DFT-r2SCAN predicts that Zr2NiAl3 (space group P63/mmc) has an enthalpy of formation of -0.63 eV per atom. r2SCAN+U gives WRb3Cl2F6 (space group P-3m1, #164) a number of 2p electrons per fluorine atom in filled states of 5.5 and a centre of gravity of the occupied F 2p states with respect to the top of the valence band of -5.01 eV. DFT-r2SCAN predicts that V2TaB6 (space group P6/mmm, #191) has a free-carrier plasma energy without interband screening of 5.94 eV, a lowest principal unscreened plasma frequency of 5.47 eV, a lowest plasmon energy of 11.68 eV, a plasmonic figure of merit −ε′/ε″ at 633 nm of 0.49, a solar-weighted absorptance of an optically thick sample of 34 % and a luminous transmittance T_lum for a 10 nm thin film of 30 %. DFT-r2SCAN predicts that Y2MgZn (space group P4/mmm) has a free-carrier plasma energy without interband screening of 3.08 eV, a lowest principal unscreened plasma frequency of 2.82 eV, a lowest plasmon energy of 12.28 eV, a plasmonic figure of merit −ε′/ε″ at 633 nm of 0.09, a solar-weighted absorptance of an optically thick sample of 43 % and a luminous transmittance T_lum for a 10 nm thin film of 28 %. DFT-r2SCAN gives the 121Sb Mössbauer spectrum of Gd3Cu3Sb4 (space group I-43d) a δIS (Sb, rel. to InSb) of 1.17 mm/s, an eQV_zz(Sb) of 7.32 mm/s, a Vzz(Sb) of -16.7 ×10²¹ V/m² and an EFG asymmetry parameter η at the Sb site of 0.01. DFT-r2SCAN gives Hf2TiNi2Pd2As4 (space group Pm) a Hf-5d N(EF) per eV per Hf atom of 0.11, a Ti-3d N(EF) per eV per Ti atom of 0.22, a Ni-3d N(EF) per eV per Ni atom of 0.11, a Pd-4d N(EF) per eV per Pd atom of 0.048, an As-4s N(EF) per eV per As atom of 0.003 and an As-4p N(EF) per eV per As atom of 0.052. DFT-r2SCAN gives Ca2Pd4AuSn3 (space group P-4m2) (remark: metallic, and in good metals electrons carry most of the heat) a bulk-to-shear modulus ratio of 8.00, a speed of longitudinal sound waves of 3.41 km s⁻¹, a shear sound velocity of 1.11 km s⁻¹, an average sound speed v_avg of 1.27 km s⁻¹, a Debye temperature TD of 136 K and a minimum lattice contribution to the thermal conductivity of 0.41 W/m·K. DFT-r2SCAN gives Ga2Rh3La3 (space group Cmcm, #63) an Im ε_inter at ħω = 0.5 eV of 91, an Im ε_inter at ħω = 0.75 eV of 63, an Im ε_inter at ħω = 1 eV of 45, an Im ε_inter at ħω = 1.25 eV of 29, an Im ε_inter at ħω = 1.5 eV of 22 and an Im ε_inter at ħω = 2 eV of 19. r2SCAN+rVV10 predicts that C9H7N3 (space group P-1, #2) has a number of 2p electrons per carbon atom in filled states of 2.7, a centre of gravity of the occupied C 2p states with respect to the top of the valence band of -5.15 eV, a number of 1s electrons per hydrogen atom in filled states of 0.6, a centre of gravity of the occupied H 1s states with respect to the top of the valence band of -5.90 eV, a number of 2p electrons per nitrogen atom in filled states of 3.3 and a centre of gravity of the occupied N 2p states with respect to the top of the valence band of -4.13 eV. DFT-r2SCAN gives Au5Si (space group Cm) a real part of the dielectric constant at a wavelength of 633 nm of -11 and an optical dielectric constant (imaginary part, 633 nm) of 22. DFT-r2SCAN gives Cs2AgZnS5C5N5 (space group Pmn21, #31) a bulk modulus B of 12 GPa. DFT-r2SCAN gives Sc6Pd5Si (space group Cmmm) a C_abs/V of a small sphere in water (400–700 nm) of 26 μm²/μm³ and a C_abs/V of a small sphere in water (700–1350 nm) of 7.4 μm²/μm³. DFT-r2SCAN predicts that Ag2Pd3Y2 (space group C2/m, #12) has a ⟨ε2^inter⟩ (800–2500 nm) of 29. DFT-r2SCAN gives ordered RhIn0.2Ga0.8 (space group P4/mmm, #123) a free-carrier plasma energy without interband screening of 4.80 eV, a lowest principal unscreened plasma frequency of 4.74 eV, a lowest plasmon energy of 19.04 eV, a solar-weighted absorptance of an optically thick sample of 46 %, a luminous transmittance T_lum for a 10 nm thin film of 29 % and a width of the hyperbolic region of 0.00 eV. DFT-r2SCAN predicts that NiTi2Zr (space group Cmcm, #63) has an average volume per atom of 16.9 Å³ per atom. r2SCAN+rVV10 gives TcPdBr6 (space group C2/m, #12) a first-neighbor distance r(Pd–Br) of 2.46 angstrom and a first-neighbor distance r(Tc–Br) of 2.47 angstrom. DFT-r2SCAN gives ordered Zr0.5Ti0.5V2 (space group I-4m2, #119) a reflectance at a wavelength of 450 nm of 62 %, a reflectance at a wavelength of 550 nm of 62 %, a reflectance at a wavelength of 633 nm of 61 % and a reflectance at a wavelength of 650 nm of 61 %. r2SCAN+rVV10 predicts that HgCs3Br5 (space group Pnma, #62) has a hull distance of 0.0 meV/atom, a cohesive energy of the solid of 2.74 eV per atom, a calculated density of 4.65 g cm⁻³ and a formation energy with SOC of -1.577 eV per atom. DFT-r2SCAN gives In3YLa2 (space group P4/mmm, #123) a La-5d N(EF) per eV per La atom of 0.59, a La-4f N(EF) per eV per La atom of 0.082, an Y-4d N(EF) per eV per Y atom of 0.53, an In-5s N(EF) per eV per In atom of 0.049 and an In-5p N(EF) per eV per In atom of 0.22. r2SCAN+rVV10 predicts that BaSbI (space group Cmcm, #63) has an Im ε_inter at ħω = 0.5 eV of 2.4, an Im ε_inter at ħω = 0.75 eV of 11, an Im ε_inter at ħω = 1 eV of 2.9, an Im ε_inter at ħω = 1.25 eV of 1.3, an Im ε_inter at ħω = 1.5 eV of 1.2 and an Im ε_inter at ħω = 2 eV of 1.2. r2SCAN+rVV10 predicts that AuK5Sb2 (space group R-3m, #166) has a hole eff. mass (ab plane) of 3.4 m₀ and a hole effective mass along the c axis of 1.6 m₀. DFT-r2SCAN predicts that Ni8Zr3Sc (space group R3m, #160) has a number of 3d electrons per scandium atom in filled states of 1.9, a normalized first moment of the occupied Sc 3d projected density of states about EF of -2.46 eV, a number of 4d electrons per zirconium atom in filled states of 3.2, a normalized first moment of the occupied Zr 4d projected density of states about EF of -2.70 eV, a number of 3d electrons per nickel atom in filled states of 8.8 and a normalized first moment of the occupied Ni 3d projected density of states about EF of -2.30 eV. DFT-r2SCAN predicts that ZrScPTe (space group R3m, #160) has an ωp of 1.24 eV, a root-mean-square Fermi velocity of 2.92 ×10⁵ m/s, a product of resistivity and mean free path of 100 ×10⁻¹⁶ Ω m², a lowest plasma frequency ωp of 0.99 eV, a highest plasma frequency ωp in any direction of 1.36 eV and a ρλ product along the best axis of 86.2 ×10⁻¹⁶ Ω m². DFT-r2SCAN gives Ga2Ni2Sr (space group Fddd, #70) a mean Sr Bader volume of 18.9 Å^3, a mean Ni Bader volume of 17.4 Å^3 and a mean Ga Bader volume of 19.8 Å^3.